{"compound": "rhombohedral FeBi2ScO6", "space_group": "R3", "system": "-1% biaxial strain parallel to (0001)", "method": "PBEsol", "remark": "not the ground state; doubtful", "average electron effective mass [m_0]": 3.58}
{"compound": "orthorhombic MgNa2GeO4", "space_group": "Pmm2", "method": "r2SCAN0", "computed electronic band gap [eV]": 2.88}
{"compound": "CdScInO4", "space_group": "R3m", "method": "PBE0", "computed electronic band gap [eV]": 3.26}
{"compound": "tetragonal LuLaMgO4", "space_group": "I4mm", "method": "vdW-DF-C09", "average electron effective mass [m_0]": 0.57}
{"compound": "LaTiY2O6", "space_group": "P3m1", "method": "WC", "net magnetization [μB per atom]": 0.10}
{"compound": "spinel MgGa2O4", "space_group": "Fd-3m", "system": "+1% biaxial strain in the (001) plane", "method": "PET-OMAD-S (machine-learned potential)", "cell volume per atom [Å^3/atom]": 10.5}
{"compound": "tetragonal AlAgCl4", "space_group": "P-42c", "method": "PBEsol", "elastic modulus C13 [GPa]": 9.00, "elastic modulus C33 [GPa]": 15.70, "elastic modulus C44 [GPa]": 4.13, "isotropic Poisson ratio (VRH)": 0.354, "longitudinal wave velocity of the polycrystalline aggregate [km/s]": 2.067, "S-wave velocity of the polycrystalline material [km/s]": 0.983}
{"compound": "tetragonal ordered In0.125Ga0.75Al0.125N", "space_group": "P-42m", "method": "rSCAN", "computed Eg^dir [eV]": 1.889}
{"compound": "rhombohedral ordered K0.5Na0.5NbO3", "space_group": "R3m", "method": "PBE", "cell volume per atom [Å^3/atom]": 13.0}
{"compound": "orthorhombic Hg2CuAuSi2", "space_group": "F222", "method": "PBEsol", "formation energy [eV per atom]": 0.23}
{"compound": "rhombohedral V2CSi", "space_group": "R-3m", "method": "PBEsol", "electronic density of states near the Fermi level (within about 0.2 eV) [states/eV per atom]": 0.980, "average Fermi velocity [10⁵ m/s]": 2.834}
{"compound": "FePt2Ni", "space_group": "Cmmm", "system": "+2% biaxial strain in the (001) plane", "method": "PBE", "electronic density of states near the Fermi level (within about 0.4 eV) [states/eV per atom]": 1.171, "largest local magnetic moment (spin contribution) [μ_B]": 2.955}
{"compound": "rhombohedral LuLaCO", "space_group": "R3m", "method": "PBEsol", "a-axis length [angstrom]": 3.551, "lattice constant c [angstrom]": 17.59, "calculated density [g/cm³]": 8.865, "mean NN distance [angstrom]": 2.458}
{"compound": "orthorhombic WVC2", "space_group": "Pmm2", "method": "PBEsol", "cell volume per atom [Å^3/atom]": 9.7}
{"compound": "In2GaSb3", "space_group": "Imm2", "method": "SevenNet-0 (machine-learned potential)", "minimum optical phonon frequency ω_min at the Γ point (imaginary modes negative) [cm^-1]": 45.76}
{"compound": "PbZrO3", "space_group": "I4/m", "system": "on the lattice of PbTiO3", "method": "PBE", "average electron effective mass [m_0]": 0.34}
{"compound": "rhombohedral HfLi2TeO6", "space_group": "R3", "method": "PBEsol", "formation energy [eV per atom]": -2.17}
{"compound": "monoclinic ordered Ga1.5Al0.5O3", "space_group": "Cm", "method": "PBEsol", "cell volume per atom [Å^3/atom]": 10.4}
{"compound": "LaBiS3", "space_group": "P3m1", "method": "PBE", "calculated density [g/cm³]": 5.557, "mean NN distance [angstrom]": 2.836, "a-axis length [angstrom]": 4.583, "lattice constant c [angstrom]": 7.293, "average distance from the Bi site to its 4 nearest neighbors [angstrom]": 2.757}
{"compound": "CuAu-ordered In0.5Ga0.5Sb", "method": "PET-OMat-S (machine-learned potential)", "elastic modulus C44 [GPa]": 28.13, "isotropic Poisson ratio (VRH)": 0.271, "Vickers hardness predicted by an empirical model [GPa]": 3.178, "longitudinal wave velocity of the polycrystalline aggregate [km/s]": 3.538, "S-wave velocity of the polycrystalline material [km/s]": 1.984, "Debye temperature derived from elastic moduli [K]": 204.4}
{"compound": "rhombohedral ordered Ta0.4Nb0.6P", "space_group": "R-3m", "method": "r2SCAN", "cell volume per atom [Å^3/atom]": 16.3}
{"compound": "Sn7C", "space_group": "P-43m", "method": "PBEsol", "calculated density [g/cm³]": 5.978, "mean NN distance [angstrom]": 2.488, "a-axis length [angstrom]": 6.164, "average distance from the Sn site to the atoms in its nearest-neighbour shell [angstrom]": 2.686}
{"compound": "monoclinic Mo3TiN4", "space_group": "P2/m", "system": "-0.8% biaxial strain parallel to (001)", "method": "r2SCAN", "longest Mo bond length in the first coordination shell [angstrom]": 2.190, "strain component in the direction normal to (001) [%]": 0.405}
{"compound": "monoclinic WV2CN2", "space_group": "Pm", "method": "WC", "electronic density of states near the Fermi level (within about 0.2 eV) [states/eV per atom]": 0.305}